Task: estimate the r²SCAN+U result for Fe3Li2O5 (No. 52).
Answer: formation energy -1.8 eV/atom

Task: estimate the r²SCAN+rVV10 result for S2SeTi2 (No. 2).
Answer: formation energy -1.6 eV/atom

Q: What does r²SCAN+U+rVV10 give for FeGaIn2O6 (No. 51)?
A: The formation energy is -1.9 eV/atom.

Task: estimate the r²SCAN+rVV10 result for Fe2NiSe3 (No. 167).
Answer: formation energy -0.3 eV/atom

Q: What does r2SCAN give for V3SnC (Pm-3m)?
A: The formation energy is -0.3 eV/atom.

Task: estimate the r2SCAN result for As2FeNa3 (No. 72).
Answer: formation energy -0.5 eV/atom

Task: estimate the r²SCAN+rVV10 result for AsLaMg2S5 (No. 2).
Answer: formation energy -1.5 eV/atom

Task: estimate the r²SCAN+rVV10 result for BiLi2Mg3SbTe (No. 156).
Answer: formation energy -0.7 eV/atom

Q: What does r2SCAN give for Ag2HfSiO5 (Pnma)?
A: The formation energy is -2.3 eV/atom.

Task: estimate the r2SCAN result for LaO19Ta7 (No. 188).
Answer: formation energy -3.2 eV/atom

Q: What does r²SCAN+U give for C2MnO6Sr (No. 4)?
A: The formation energy is -2.2 eV/atom.

Q: What does r²SCAN+rVV10 give for Mn2GeVTe2 (Cmcm)?
A: The formation energy is -0.3 eV/atom.

Task: estimate the r2SCAN result for RbTiCdAs2 (Cccm).
Answer: formation energy -0.7 eV/atom

Q: What does r²SCAN+rVV10 give for Te3Ti (No. 11)?
A: The formation energy is -0.6 eV/atom.

Q: What does r2SCAN give for Mg2O7Ru2 (No. 98)?
A: The formation energy is -1.7 eV/atom.

Q: What does r²SCAN+rVV10 give for Pb5O4 (F-43m)?
A: The formation energy is -0.8 eV/atom.

Task: estimate the r2SCAN result for Hg2XeF6 (Cmce).
Answer: formation energy -1.2 eV/atom

Task: estimate the r²SCAN+rVV10 result for Mn3MoNbP5 (No. 62).
Answer: formation energy -0.7 eV/atom

Task: estimate the r2SCAN result for N4Sc2W (No. 164).
Answer: formation energy -1.4 eV/atom

Q: What does r2SCAN give for Pt2O3 (P2/m)?
A: The formation energy is -0.5 eV/atom.

Task: estimate the HSE06 result for Cu2W4O13 (C2/m).
Answer: formation energy -1.9 eV/atom

Task: estimate the r2SCAN result for YFe5 (I4mm).
Answer: formation energy 0.1 eV/atom

Task: estimate the r²SCAN+U result for Ni2O7V2 (No. 14).
Answer: formation energy -2.0 eV/atom

Task: estimate the r2SCAN result for FeMn4 (No. 87).
Answer: formation energy 0.0 eV/atom